Simulation summary

compound & space group & case & functional & remark & result \\
\hline
TaN(100) slab (cubic polymorph), initially bare, with F surface coverage of 20.8 atoms per square nanometre & - & reaction 1/2 F2(g) → F(surface), cell area 0.77 nm² & rev-vdW-DF2//r2SCAN+rVV10 & not checked against measurements; a rebuilt layer, which a real surface needn't reach; r2SCAN+rVV10's magnetism here may be an artefact; the slab may be too thin; the starting surface has a lower form & mean reaction energy between zero coverage and this coverage -4.31 eV; mean energy change of the reaction on going from 15.6 nm⁻² to this coverage -4.24 eV \\
homogeneous gas reaction in which IrF6 and In(CH3)3 swap ligands to yield Ir(CH3)F5 and In(CH3)2F & - & - & ωB97M-V//ωB97X-D3(BJ) & not checked against measurements; DFT didn't confirm the whole path; strong spin-orbit coupling is left out & transition-state enthalpy at 298 K relative to the separated reactants, quartet path, step 2 of 2 -126.5 kJ mol⁻¹ \\
fluorinated m-ZrO2(-111), F areal density 18.0 × 10¹⁴ cm⁻² & - & reaction Zr* + 4 F* + HI(g) → Zr vacancy + ZrF3I(g) + HF(g) at a top Zr atom (originally bonded to 6 F; already out on the surface, 6.4 Å from its lattice site), reconstructed surface, 1.33 nm² cell & ωB97M-V//r2SCAN+rVV10 & r2SCAN+rVV10 missed its lab check on which materials etch; the surface has many rebuilt forms, and lower ones may exist; the surface is metastable, as it has a lower form & energy of the overall reaction per atom removed 2.89 eV \\
monoclinic hafnium oxide & P2_1/c & Si_{Hf}-Zr_{Hf}, q = -1, point group C1 & DFT-r2SCAN & - & average distance between the defect Si atom and 3 neighboring O atoms 1.679 angstrom; net μ_spin 1 μ_B \\
rhodium aluminide & Pm-3m & Na diffusion by exchange with a vacancy, at a Rh lattice site with a paired Rh vacancy, rich limits bounded by the pure elements or by spontaneously forming vacancies, no competing compounds included & RPBE on r2SCAN geometries & the same calculation in r2SCAN missed its lab check; an upper bound; diffusion in real samples may be far faster & Ea for diffusion, equilibrium cv, Rh-rich 4.60 eV; Ea for diffusion, equilibrium cv, Al-rich 3.01 eV \\
SiO2/Si(001) & - & O atom (bonded to 2 Si at 1.61 to 1.62 Å with an angle of 138°; 3.8 Å from the defect's centre; 0.3 Å into the Si from the interface) at C on Si's site with added H (charge 0; spin moment 1 μB; 3.7 Å into the Si from the interface) in a stack & PBEsol ΔSCF on HSE06 geometries & atoms' shifts narrowly missed their lab check; one small model of the interface & initial-state term of ΔEB(O 1s) relative to the same atom in the defect-free model -0.06 eV; contribution of final-state screening to the oxygen 1s XPS shift compared with the same atom without the defect 0.02 eV \\
germanium & - & Ir_{Ge}, neutral charge state, 1 unpaired electron, defect concentration 1 × 10²⁰ cm⁻³ & r2SCAN + T-matrix and Boltzmann transport & this method missed its lab check; leaves out scattering by the defect's spin or reorientation & average rate of phonon scattering by defects at 0.5 THz 0.16 ns⁻¹; average rate of phonon scattering by defects at 1 THz 4.1 ns⁻¹; average rate of phonon scattering by defects at 1.5 THz 110 ns⁻¹; average rate of phonon scattering by defects at 2 THz 100 ns⁻¹; average rate of phonon scattering by defects at 3 THz 64 ns⁻¹; average rate of phonon scattering by defects at 4 THz 20 ns⁻¹ \\
reaction Al(C2H5)3Cl* + TiCpCl2* → Ti(C2H5)CpCl2* + Al(C2H5)2Cl* on Al-terminated Al3Ti(110) & - & - & optB88-vdW//rev-vdW-DF2 & the same calculation in rev-vdW-DF2 missed its lab check; only an estimate, as no saddle converged & energy barrier measured from the isolated adsorbed reactants 1.57 eV \\
alpha-alumina & - & Mo_{Al}, charge +2, spin 1/2, about C1 symmetry, nucleus: O with 3 Al at 1.89 to 2.07 Å and 1 Mo at 2.02 Å, 2.02 Å from the atom with the most spin & DFT-HSE06 & - & isotropic ¹⁷O hyperfine constant A_iso -3.81 MHz; ¹⁷O anisotropic hfi parameter (A∥ − a)/2 -6.35 MHz; oxygen-17 quadrupole coupling constant (QCC) 3.11 MHz; ηQ 0.11; Voronoi atomic spin population ρ 0.041 electrons; atomic s spin population ρs (PAW sphere) 0.001 electrons \\
amorphous HfSiO4 & - & reaction Si-O + HBr → Si-Br + H-O of one molecule with one Si-O bond, at one 1.6 Å bond picked for a low transition state and for a low product, with the attacked Si bonded to 4 O, and the leaving O to 2 Si at an angle of 130° to the bond & transition-state theory on r2SCAN+rVV10 & not checked against measurements; a learned potential made the glass; other bonds change too; the search is unsure in glasses with a metal; the highest of 2 saddles; the attacked bond doesn't fully break; a higher saddle may lie on the way; no tunnelling or back reaction & log10 per-bond rate (s⁻¹, equilibrated with 1 bar of gas, 400 °C) 1.3; log10 per-bond rate (s⁻¹, equilibrated with 1 bar of gas, 900 °C) 3.2 \\
amorphous In-Ga-Zn oxide (In:Ga:Zn = 3:2:1) & - & Zn atom (bonded to 4 O; 3.20 Å from the defect) at interstitial H (charge -1; as H on metal; nearest metals In at 1.8 Å, In at 1.9 Å, In at 2.7 Å, In at 3.0 Å and Zn at 3.2 Å) & DFT-r2SCAN & such values missed their lab check; a learned potential made the glass; usually not the lowest form at this charge; the sign means little, as η is near 1 & ⁶⁷Zn NMR quadrupolar coupling parameter C_Q -12.9 MHz; asymmetry parameter η of the electric field gradient tensor 0.99 \\
Cu(hfac)(cod) adsorbed on Al-terminated θ-CuAl2(001) precovered with 3.8 C2H5 per nm² & - & 1.83 nm² cell, cod: 1,5-cyclooctadiene, hfac: hexafluoroacetylacetonate & optB88-vdW//rev-vdW-DF2 & the same calculation in rev-vdW-DF2 missed its lab check on clean surfaces; the layer rearranges into a higher form than its reference, and a lower one may exist; an adsorbed state may be short-lived; it may split as it lands; a bond is so stretched that an adsorbate may be little more than its pieces; the clean surface was searched harder than the layer; it binds differently on the clean surface & adsorption energy difference from the bare surface (positive if weaker) 0.73 eV \\
fluorinated MgO(111), with 13.1 F per nm² & - & reaction Mg* + 2 F* + CH4(g) → Mg vacancy + MgF(CH3)(g) + HF(g) at a top Mg atom (originally bonded to 3 O and 3 F), cell area 1.22 nm² & rev-vdW-DF2//r2SCAN+rVV10 & r2SCAN+rVV10 missed its lab check on which materials etch & energy of the overall reaction per atom removed 8.25 eV \\
aqueous conversion of [Bi(C2H4NO2)2(H2O)3]⁺ (roughly pentagonal bipyramidal, singlet, ligand bound by 2 amine N and 2 carboxyl O) to [Bi(C2H4NO2)(C2H5NO2)(OH)(H2O)3]⁺ (pentagonal bipyramidal, singlet, ligand bound by 1 amine N and 2 carboxyl O, protonated at amine N) & - & balanced by liquid water; ligand, in any protonation state: glycinate & ωB97M-V/SMD//B3LYP-D4 with no outer waters & not checked against measurements & standard Gibbs free energy change at 25 °C 12.0 kJ mol⁻¹ \\
α-quartz SiO2(10-10) with 7.6 vicinal silanols per nm² & - & etch step (*O)2Si(OH)2 + H2O(g) → (*O)Si(OH)3 + *OH (H2O breaking the Si-O back bond, with a neighbouring group of the surface as the proton's relay; once the site has reacted with 1 H2O), 1.31 nm² cell & rev-vdW-DF2//r2SCAN+rVV10 & r2SCAN+rVV10 missed its lab check on barriers; a higher saddle may lie on the way & reaction barrier measured from the adsorbed initial state 1.50 eV; E(TS) − E(separated reactants) 0.87 eV; Ea,rev 0.86 eV \\
W_i in amorphous Si3N4 & - & q = +2, midgap Fermi level, mean over the most stable site in each supercell & PBEsol on r2SCAN geometries & not checked against measurements; a learned potential made the glass; the guest binds to a flaw of the glass in some cells; the glass settled further in some cells & insertion energy relative to bulk W 3.59 eV; solution energy relative to an isolated W atom -5.55 eV \\